DFT results

[DD-RSH-CAM] rutile MgF2 (P42/mnm), Sr on Mg's site (remark: this charge state isn't settled): distance from the Sr atom to its nearest neighbour, F (charge +1) = 2.20 Å, displacement of the Sr atom from the lattice site (charge +1) = 0.44 Å, distance from the Sr atom to its nearest neighbour, F (charge 0) = 2.27 Å, displacement of the Sr atom from the lattice site (charge 0) = 0.01 Å